Simulation summary

## CoFeZr in #74
r²SCAN results
elastic shear modulus: 68 GPa
elastic modulus (E): 176 GPa

## In2OY6 in #225
r2SCAN+rVV10 results
elastic shear modulus: 37 GPa
elastic modulus (E): 94 GPa

## Fe2Pt3Al in Cmmm
r²SCAN results
elastic shear modulus: 92 GPa
elastic modulus (E): 241 GPa

## Sc3P2Te in P63/mmc
r²SCAN results
elastic shear modulus: 63 GPa
elastic modulus (E): 153 GPa

## Ag4Zn3Al2 in P-1
r2SCAN+rVV10 results
elastic shear modulus: 47 GPa
elastic modulus (E): 123 GPa

## CuRb2S4Ta in #70
r²SCAN results
elastic shear modulus: 10 GPa
elastic modulus (E): 26 GPa

## NdGaTe2 in R-3m
r²SCAN results
elastic shear modulus: 23 GPa
elastic modulus (E): 55 GPa

## spinel CuInS4Sn in #74
r²SCAN results
elastic shear modulus: 35 GPa
elastic modulus (E): 93 GPa

## CdClHO in #186
r2SCAN+rVV10 results
elastic shear modulus: 19 GPa
elastic modulus (E): 50 GPa

## As15BiZr16 in #229
r²SCAN results
elastic shear modulus: 66 GPa
elastic modulus (E): 167 GPa

## tetragonal F4LiY
r²SCAN results
elastic shear modulus: 34 GPa
elastic modulus (E): 90 GPa
experimental value: shear modulus 32 GPa, Young's modulus 75 GPa (tetragonal, single crystal, 300 K)

## LaAg5Cd7 in Imm2
r²SCAN results
elastic shear modulus: 17 GPa
elastic modulus (E): 46 GPa

## Bi4Pt3Te2 in #12
r2SCAN+D4 results
elastic shear modulus: 19 GPa
elastic modulus (E): 50 GPa

## HgNb2O6 in #60
r²SCAN results
elastic shear modulus: 38 GPa
elastic modulus (E): 103 GPa

## Lu8Y7AlO16(O2)8 in Cm
r²SCAN results
elastic shear modulus: 48 GPa
elastic modulus (E): 131 GPa

## AgCd3GaS5 in #1
r2SCAN+rVV10 results
elastic shear modulus: 17 GPa
elastic modulus (E): 47 GPa